Computed values

MnRhZn$_{6}$ (Fm$\bar{3}$m) | MACE-MPA-0 (machine-learned potential) | shear modulus (Hill average) 46.15 GPa | Young's modulus (Hill average) 121.7 GPa | elastic constant C11 146.1 GPa | elastic constant C12 94.68 GPa | elastic constant C44 68.26 GPa | Poisson's ratio (Hill average) 0.319
Ta$_{2}$V$_{2}$HfCr$_{7}$Mo$_{4}$ (I$\bar{4}$2m) | SevenNet-l3i5 (machine-learned potential) | shear modulus (Hill average) 44.24 GPa | Young's modulus (Hill average) 124.6 GPa | elastic constant C11 281.2 GPa | elastic constant C12 198.8 GPa | elastic constant C13 196.5 GPa | elastic constant C33 295.4 GPa
YFe2C2 (I4/mmm) | PET-OMat-S (machine-learned potential) | shear modulus (Hill average) 81.04 GPa | Young's modulus (Hill average) 207.3 GPa | elastic constant C11 294.2 GPa | elastic constant C12 69.62 GPa | elastic constant C13 114.2 GPa | elastic constant C33 226.2 GPa
MnPt2Al4 (R-3m) | SevenNet-0 (machine-learned potential) | shear modulus (Hill average) 42.96 GPa | Young's modulus (Hill average) 116.8 GPa | elastic constant C11 214.0 GPa | elastic constant C12 110.6 GPa | elastic constant C13 97.05 GPa | elastic constant C33 203.7 GPa
WMo$_{2}$CrC$_{4}$ (Cm) | MACE-MPA-0 (machine-learned potential) | shear modulus (Hill average) 167.7 GPa | Young's modulus (Hill average) 436.2 GPa | highest zone-centre vibration of the computed cell 590.8 cm⁻¹ | energy relative to the Amm2 order -5.467 meV/atom | Poisson's ratio (Hill average) 0.300 | longitudinal speed of sound in a polycrystal 7.683 km/s
In$_{4}$GaBN$_{6}$ (P3) | SevenNet-l3i5+D3(BJ) (machine-learned potential) | shear modulus (Hill average) 61.62 GPa | Young's modulus (Hill average) 162.3 GPa | elastic constant C11 221.0 GPa | elastic constant C12 107.4 GPa | elastic constant C13 98.29 GPa | elastic constant C33 290.4 GPa
MgHgZn$_{2}$TeSe$_{3}$ (Cc) | PET-OMAD-S+D3(BJ) (machine-learned potential) | shear modulus (Hill average) 17.71 GPa | Young's modulus (Hill average) 48.01 GPa | highest zone-centre vibration of the computed cell 312.2 cm⁻¹ | energy relative to the Cm order with 67% unlike pairs -1.584 meV/atom | Poisson's ratio (Hill average) 0.355 | longitudinal speed of sound in a polycrystal 3.654 km/s
LuZn$_{2}$Ga (Cmcm) | PET-OMat-S (machine-learned potential) | shear modulus (Hill average) 46.08 GPa | Young's modulus (Hill average) 115.6 GPa | Poisson's ratio (Hill average) 0.254 | longitudinal speed of sound in a polycrystal 4.011 km/s | transverse speed of sound in a polycrystal 2.303 km/s | elastic Debye temperature 290.9 K
ZrSn$_{3}$S$_{4}$Te$_{4}$ (C2) | MACE-MPA-0 (machine-learned potential) | shear modulus (Hill average) 12.94 GPa | Young's modulus (Hill average) 33.07 GPa | Poisson's ratio (Hill average) 0.278 | longitudinal speed of sound in a polycrystal 2.873 km/s | transverse speed of sound in a polycrystal 1.593 km/s | elastic Debye temperature 171.1 K
GaAl3P2Sb2 (Amm2) | PET-MAD-S 1.6 (machine-learned potential) | shear modulus (Hill average) 35.73 GPa | Young's modulus (Hill average) 90.10 GPa | Poisson's ratio (Hill average) 0.261 | Vickers hardness (empirical estimate) 5.396 GPa | longitudinal speed of sound in a polycrystal 5.357 km/s | transverse speed of sound in a polycrystal 3.047 km/s
Cs$_{2}$SeI$_{6}$ (Fm$\bar{3}$m) | optB88-vdW | shear modulus (Hill average) 7.07 GPa | Young's modulus (Hill average) 18.24 GPa | elastic constant C11 20.31 GPa | elastic constant C12 11.53 GPa | elastic constant C44 9.73 GPa
HfNbLiCuSn4 (Pmm2) | PET-OMat-S (machine-learned potential) | shear modulus (Hill average) 45.52 GPa | Young's modulus (Hill average) 116.6 GPa | Poisson's ratio (Hill average) 0.281 | longitudinal speed of sound in a polycrystal 4.179 km/s | transverse speed of sound in a polycrystal 2.306 km/s | elastic Debye temperature 282.8 K
Zn$_{3}$Se$_{2}$Te (P3m1) | SevenNet-0 (machine-learned potential) | shear modulus (Hill average) 16.94 GPa | Young's modulus (Hill average) 45.73 GPa | elastic constant C11 77.68 GPa | elastic constant C12 39.41 GPa | elastic constant C13 33.75 GPa | elastic constant C33 88.42 GPa
In$_{5}$Ga$_{2}$SbN$_{8}$ (P3m1) | MACE-MPA-0 (machine-learned potential) | shear modulus (Hill average) 19.74 GPa | Young's modulus (Hill average) 56.02 GPa | elastic constant C11 178.5 GPa | elastic constant C12 83.71 GPa | elastic constant C13 77.13 GPa | elastic constant C33 206.6 GPa
ZnGeN2 (R3m) | PET-OMAD-S (machine-learned potential) | shear modulus (Hill average) 78.27 GPa | Young's modulus (Hill average) 201.6 GPa | elastic constant C11 283.2 GPa | elastic constant C12 111.2 GPa | elastic constant C13 81.60 GPa | elastic constant C33 308.4 GPa
Ca3N2 (R-3c) | PET-MAD-S 1.6 (machine-learned potential) | shear modulus (Hill average) 38.43 GPa | Young's modulus (Hill average) 98.49 GPa | elastic constant C11 131.3 GPa | elastic constant C12 60.07 GPa | elastic constant C13 43.96 GPa | elastic constant C33 119.8 GPa